Simulation summary

Within DD-PBE0 on HSE06 geometries, the Be_In defect in bixbyite In2O3 (charge +1, spin 1, on the In site with 6 O at a mean 2.19 Å, about C1 symmetry, nucleus: In with 6 O at 2.14 to 2.32 Å, 2.24 Å from the atom with the most spin) (remark: a lower, rearranged state exists; the isotropic part lacks core polarization) is found to have an isotropic hyperfine coupling constant a_iso for ¹¹⁵In of -37.2 MHz and an anisotropic ¹¹⁵In hyperfine interaction constant b (A∥ = a + 2b) of -1.00 MHz.
The Sn_In–Vac_P complex in ZB InP (charge +1, spin 1/2, about Cs symmetry, nucleus: In with 4 P at 2.55 to 2.57 Å, 7.22 Å from the atom with the most spin) was studied in DD-PBE0 on HSE06 geometries (remark: this charge is never the stable one; rough, as it's sensitive to the k-mesh; the isotropic part lacks core polarization), where its isotropic hyperfine coupling constant a_iso for ¹¹⁵In equals 57.2 MHz and its anisotropic ¹¹⁵In hyperfine interaction constant b (A∥ = a + 2b) equals 2.64 MHz.